Simulation summary

formula & theory & remark & free energy of adsorption with harmonic vibrational contributions at 200 °C and 10 Pa [eV] & free energy of adsorption with harmonic vibrational contributions at 300 °C and 10 Pa [eV] & free energy of adsorption with harmonic vibrational contributions at 400 °C and 10 Pa [eV] \\
\hline
CH₃Br on Mo(110) & rev-vdW-DF2 & this method missed its lab check on binding energies & 0.18 & 0.40 & 0.62 \\
Si₃H₈ adsorbed on Si-terminated t-MoSi₂(112) & r2SCAN+rVV10//rev-vdW-DF2 & the same calculation in rev-vdW-DF2 missed its lab check on binding energies & 0.70 & 0.94 & 1.18 \\
cyclo[CH2CH2CH2CHCH] adsorbed on Si-terminated C54-TiSi2(111) & r2SCAN+rVV10//rev-vdW-DF2 & the same calculation in rev-vdW-DF2 missed its lab check on binding energies & 0.50 & 0.78 & 1.06 \\
CH₂CO on Ru(101̄1) & RPBE//rev-vdW-DF2 & the same calculation in rev-vdW-DF2 missed its lab check on binding energies & -0.10 & 0.18 & 0.46 \\
Ir(CH₂CHCH₂)(CO)₃ on Ir(211) & optB88-vdW//rev-vdW-DF2 & the same calculation in rev-vdW-DF2 missed its lab check on binding energies; some starts fell apart, so it may be short-lived & -2.30 & -1.97 & -1.64 \\
CH3NH2 adsorbed on Si-terminated CoSi2(111) & RPBE//rev-vdW-DF2 & the same calculation in rev-vdW-DF2 missed its lab check on binding energies & 0.68 & 0.92 & 1.16 \\